DFT results

When Bi₂InSe₄ (R3̄m) is calculated with r2SCAN+rVV10, the bulk modulus is 36 GPa. We ran r2SCAN+rVV10 shifted to the HSE06 gap on Br₆CdIn₂Sn (P4mm) and found that its refractive index at 589 nm (across c) is 2.43 and its refractive index at 589 nm (along c) is 2.55. We ran r²SCAN on AsC₂Zr₃ (P6₃/mmc) and found that its elastic constant (C11) is 325 GPa, its elastic constant (C12) is 106 GPa, its elastic constant (C13) is 120 GPa, its elastic constant (C33) is 343 GPa and its elastic constant (C44) is 151 GPa. We ran r²SCAN on ZnAuF6 (P21/c) and found that its gap slope with pressure is 29.6 meV/GPa, its calculated gap slope with log volume is -0.92 eV, its calculated least direct gap slope with log volume is -0.92 eV, its log moment slope with log volume is -0.22 and its hydrostatic bulk modulus is 31.0 GPa. When Fr₂S₅U₂ (Cmce) is calculated with r2SCAN+rVV10, the electron mass (along b) is 6.3 m_e and the electron mass (along c) is 6.5 m_e. When La₄NiSn (P2₁/m) is calculated with r²SCAN, the mean Bader charge (La) is 0.91 e, the mean Bader charge (Ni) is -1.75 e and the mean Bader charge (Sn) is -1.87 e. When C₁₆H₁₆CdN₆O₈ (P1̄) is calculated with r2SCAN+rVV10, the electrons per atom (filled shells, Cd 4d) is 10, the band centre from the valence band top (filled shells, Cd 4d) is -6.42 eV, the electrons per atom (filled shells, C 2p) is 2.7, the band centre from the valence band top (filled shells, C 2p) is -5.10 eV, the electrons per atom (filled shells, O 2p) is 4.6 and the band centre from the valence band top (filled shells, O 2p) is -3.09 eV. We ran r²SCAN on NiPS (P2₁3) and found that its Curie temperature is 108 K, its mean field temperature is 144 K, its Curie Weiss temperature is 144 K and its magnon bandwidth is 201 meV. When Dy₃Ga₂ (I4/mcm) is calculated with r²SCAN, the mean Bader charge (Dy) is 1.30 e and the mean Bader charge (Ga) is -1.95 e. We ran r²SCAN on PtSe₄Y₅ (I4/mmm) and found that its plasma frequency is 3.66 eV, its rms Fermi velocity is 4.78 ×10⁵ m/s, its resistivity times mean free path is 19.6 ×10⁻¹⁶ Ω m², its lowest plasma frequency is 2.73 eV, its highest plasma frequency is 4.04 eV and its resistivity times mean free path along best axis is 18.1 ×10⁻¹⁶ Ω m². When Ag₈Mg₂Sn (C2/m) is calculated with r²SCAN, the volume is 18.0 Å³ per atom. When NaS₆UY₂ (R3) is calculated with r2SCAN+rVV10, the energy of formation is -1.96 eV per atom.